(103)-oriented Hf4Ir3Mo surface (No. 139) by DFT (r2SCAN) -> surface energy 2.4 J/m2
(110)-oriented NiCrO4·H2O surface (No. 15) by r²SCAN+U -> surface energy 0.6 J/m2
(011)-oriented CHfZr surface (No. 74) by DFT (r2SCAN) -> surface energy 2.4 J/m2
η-Mn3N2 (I4/mmm), (001) surface by DFT (r2SCAN) -> surface energy 1.2 J/m2
(10-2)-oriented BiCa2F surface (No. 14) by DFT (r2SCAN) -> surface energy 0.5 J/m2
(31-1)-oriented BPt8Si2 surface (No. 12) by DFT (r2SCAN) -> surface energy 1.6 J/m2
(110)-oriented B20 RhSi surface (No. 198) by DFT (PBEsol) -> surface energy 1.8 J/m2
(310)-oriented MnO4Pt surface (No. 109) by DFT (r2SCAN) (remark: may be polar) -> surface energy 1.6 J/m2
(100)-oriented S2Sc2Se surface (No. 70) by DFT (r2SCAN) -> surface energy 0.5 J/m2
Na3CrF6 (P21/c), (001) surface by DFT (r2SCAN) -> surface energy 0.6 J/m2
(151)-oriented BNbTa surface (No. 63) by r²SCAN+rVV10 -> surface energy 3.6 J/m2
La3SnS6 (Cmc21), (221) surface by r²SCAN+rVV10 -> surface energy 0.6 J/m2
(001)-oriented Ba5I3Te3 surface (No. 12) by DFT (r2SCAN) -> surface energy 0.2 J/m2
(12-31)-oriented FeLa3MnS7 surface (No. 173) by DFT (r2SCAN) (remark: may be polar) -> surface energy 0.8 J/m2
(10-13)-oriented AgZnZr surface (No. 194) by DFT (r2SCAN) -> surface energy 1.5 J/m2
(100)-oriented Al4CuInS8 surface (No. 216) by DFT (r2SCAN) -> surface energy 0.4 J/m2
(112)-oriented Co2Ga4Mn surface (No. 123) by DFT (r2SCAN) -> surface energy 1.4 J/m2
ScAlO3 perovskite (Pnma), (021) surface by DFT (r2SCAN) -> surface energy 1.8 J/m2
TiTa3B4 (Pmm2), (001) surface by DFT (r2SCAN) -> surface energy 3.4 J/m2
SrW2O6 (Pnma), (010) surface by DFT (r2SCAN) -> surface energy 1.2 J/m2
(30-31)-oriented 2H-BaNiO3 surface, non-spin-polarized by DFT (r2SCAN) (remark: may be polar) -> surface energy 1.1 J/m2
(21-31)-oriented Mo6NaSe8 surface (No. 148) by DFT (r2SCAN) -> surface energy 0.4 J/m2
(10-12)-oriented AlPtV surface (No. 194) by DFT (r2SCAN) -> surface energy 1.7 J/m2
Y2GeO5 (C2/c), (10-1) surface by DFT (r2SCAN) -> surface energy 1.0 J/m2